Task: estimate the r2SCAN result for Ba on Si's site in 3C-SiC (F-43m).
Answer: shortest Ba–C bond length, q = +2 2.39 angstrom, Ba displacement from the ideal lattice site, charge state +2 0.01 angstrom, shortest Ba–C bond length, q = +1 2.37 angstrom, Ba displacement from the ideal lattice site, charge state +1 0.16 angstrom, shortest Ba–C bond length, q = 0 2.36 angstrom and Ba displacement from the ideal lattice site, charge state 0 0.16 angstrom

Task: estimate the DD-RSH-CAM result for the Ba_C defect in C (Fd-3m, #227).
Answer: shortest Ba–C bond length, q = -1 2.00 angstrom, Ba displacement from the ideal lattice site, charge state -1 0.19 angstrom, shortest Ba–C bond length, q = -2 2.08 angstrom and Ba displacement from the ideal lattice site, charge state -2 0.04 angstrom